First-principles data

[DFT-r2SCAN] Sr₂Ni₄SnSb₃ (P4̄m2, tetragonal): interband ε2 (0.5 eV) = 56, interband ε2 (0.75 eV) = 26, interband ε2 (1 eV) = 24, interband ε2 (1.25 eV) = 15, interband ε2 (1.5 eV) = 13, interband ε2 (2 eV) = 8.7
[DFT-r2SCAN] CaNiZn₁₁ (C2/m, monoclinic): nearest neighbours (Ni–Zn) = 2.50 Å, nearest neighbours (Zn–Zn) = 2.51 Å, nearest neighbours (Ca–Zn) = 3.10 Å
[r2SCAN+rVV10] Cs₂AgLuCl₆ (Fm3̄m, cubic): highest NQR line (Cl) = 6.37 MHz
[DFT-r2SCAN] Ba₂Zn₃Ga₅ (Ibam, orthorhombic): mean Bader charge (Ba) = 1.20 e, mean Bader charge (Zn) = -0.22 e, mean Bader charge (Ga) = -0.35 e
[r2SCAN+U] Ca₂Mo₃O₈ (P1̄, triclinic): mean Bader basin volume (Ca) = 12.6 Å³, mean Bader basin volume (Mo) = 11.0 Å³, mean Bader basin volume (O) = 14.5 Å³
[r2SCAN+U+rVV10] CsMnICl₆ (C2, monoclinic): field gradient Vzz (Cs) = -4.98 ×10²¹ V/m², field gradient's asymmetry (Cs) = 0.97, quadrupole coupling size (Cs) = 0.413 MHz, highest NQR line (Cs) = 0.080 MHz, field gradient Vzz (Mn) = 2.65 ×10²¹ V/m², field gradient's asymmetry (Mn) = 0.11
[r2SCAN+rVV10] CsMnP (P4/nmm, tetragonal): elastic constant (C11) = 74.1 GPa, elastic constant (C12) = 2.9 GPa, elastic constant (C13) = 15.4 GPa, elastic constant (C33) = 26.4 GPa, elastic constant (C44) = 19.3 GPa, elastic constant (C66) = 33.9 GPa
[DFT-HSE06] C₁₈H₁₇ClO₂S (P1̄, triclinic): calculated band gap = 4.1 eV
[DFT-HSE06] Cs₃Hg₂Br₅Cl₂ (I4/mmm, tetragonal): calculated least direct gap = 1.82 eV, calculated band gap with spin-orbit coupling = 0.64 eV, calculated least direct gap with spin-orbit coupling = 1.63 eV
[DFT-r2SCAN] YNiGe₃ (I4mm, tetragonal): volume = 18 Å³ per atom
[r2SCAN+rVV10 shifted to the HSE06 gap] Ra2PbSe3 (Immm): refractive index at long wavelengths = 2.59, electronic permittivity = 6.70, refractive index at 589 nm = 2.92, birefringence at long wavelengths = 0.145, birefringence at 589 nm = 0.437, onset of direct absorption at 1 per μm = 2.51 eV
[r2SCAN+rVV10] C₂H₃CuN₄S (P2₁/c, monoclinic): gap slope with pressure = -18.3 meV/GPa, calculated gap slope with log volume = 0.46 eV, calculated least direct gap slope with log volume = 0.63 eV, hydrostatic bulk modulus = 25.2 GPa
[DFT-r2SCAN] SrIrVO6 (C2): largest spin moment within a sphere = 0.73 μB
[r2SCAN+rVV10] CsMnInTe₃ (C2/c, monoclinic): electrons per atom (filled shells, In 5p) = 1.8, electrons per atom (filled shells, Te 5s) = 1.8, band centre from the valence band top (filled shells, Te 5s) = -10.26 eV, electrons per atom (filled shells, Te 5p) = 4.8, band centre from the valence band top (filled shells, Te 5p) = -1.56 eV
[DFT-r2SCAN] 12R-Ba₄ZrRu₃O₁₂: elastic constant (C11) = 220 GPa, elastic constant (C12) = 78.7 GPa, elastic constant (C13) = 83.1 GPa, elastic constant (C33) = 259 GPa, elastic constant (C44) = 21.7 GPa, elastic constant (C14) = 2.8 GPa
[DFT-r2SCAN] Sc₂MnAl₃ (R3̄m, rhombohedral): resistivity times mean free path along worst axis = 25.9 ×10⁻¹⁶ Ω m²
[DFT-r2SCAN] YRh₃SiB (P6̄m2, hexagonal): permittivity at 633 nm (ε1) = -0.72, permittivity at 633 nm (ε2) = 16
[r2SCAN shifted to the HSE06 gap] Cs₂NbOF₅ (I4mm, tetragonal): refractive index at 589 nm (across c) = 1.52, refractive index at 589 nm (along c) = 1.61
[r2SCAN+rVV10] ordered Mg₀.₅Hg₀.₅Te (P3m1, trigonal): calculated least direct gap with spin-orbit coupling = 0.55 eV
[r2SCAN+rVV10] BaSn₂S₃ (C2/c, monoclinic): electron mass (at 9° from [10−1]) = 0.27 m_e, electron mass (along b) = 0.36 m_e, electron mass (at 16° from [101]) = 0.50 m_e
[DFT-r2SCAN] TiFeAl₂ (F4̄3m, cubic): electrons per atom (filled shells, Ti 3d) = 3.1, band centre from the Fermi level (filled shells, Ti 3d) = -2.02 eV, electrons per atom (filled shells, Fe 3d) = 7.0, band centre from the Fermi level (filled shells, Fe 3d) = -1.97 eV, electrons per atom (filled shells, Al 3p) = 2.4, band centre from the Fermi level (filled shells, Al 3p) = -4.02 eV
[DFT-r2SCAN] La5Sc4Si4 (I4/m): electrons per atom (filled shells, Si 3p) = 3.2, band centre from the Fermi level (filled shells, Si 3p) = -1.87 eV
[DFT-r2SCAN] Mo₃Cr₃Ge₂ (Pmm2, orthorhombic): nearest neighbours (Cr–Cr) = 2.36 Å, nearest neighbours (Mo–Cr) = 2.38 Å, nearest neighbours (Mo–Mo) = 2.44 Å, nearest neighbours (Cr–Ge) = 2.63 Å
[DFT-r2SCAN] V₂Ni₃B₂ (Cmmm, orthorhombic): permittivity at 633 nm (ε1) = -3.1, permittivity at 633 nm (ε2) = 24
[DFT-r2SCAN] barium indate (C2/m, monoclinic): formation energy = -2.3 eV per atom
[r2SCAN+rVV10] Tl₆BrCl₅ (C2/m, monoclinic): electron density of states mass = 0.63 m_e, effective density of conduction states at 300 K = 1.3e+19 per cm³, distance to the next conduction band = 0.97 eV, hole mass = 0.47 m_e, hole density of states mass = 1.1 m_e, effective density of valence states at 300 K = 3e+19 per cm³
[DFT-r2SCAN] VCo2Rh (P4/mmm): interband ε2 (3 eV) = 22, interband ε2 (5 eV) = 7.8
[DFT-r2SCAN] Pd₈Ga₂Te (Immm, orthorhombic): colour CIELAB (L*) = 82, colour CIELAB (a*) = -2, colour CIELAB (b*) = 5, colour CIELAB (C*) = 5
[DFT-r2SCAN] ScMg₅ (Cmmm, orthorhombic): mean Bader charge (Sc) = 0.90 e, mean Bader charge (Mg) = -0.18 e
[DFT-r2SCAN] ScHf₃Co₂ (Pmc2₁, orthorhombic): electrons per atom (filled shells, Sc 3d) = 1.8, band centre from the Fermi level (filled shells, Sc 3d) = -1.62 eV, electrons per atom (filled shells, Hf 5d) = 3.1, band centre from the Fermi level (filled shells, Hf 5d) = -2.00 eV, electrons per atom (filled shells, Co 3d) = 7.9, band centre from the Fermi level (filled shells, Co 3d) = -1.79 eV
[DFT-r2SCAN] TiMoRh₆ (P4/mmm, tetragonal): calculated band gap = 0.0 eV
[DFT-r2SCAN] LaTiOSe₂ (C2/m, monoclinic): bulk over shear modulus = 1.94, longitudinal sound speed = 5.11 km/s, transverse sound speed = 2.82 km/s, mean sound speed = 3.15 km/s, Debye temperature = 346 K, minimum lattice thermal conductivity = 0.82 W/(m K)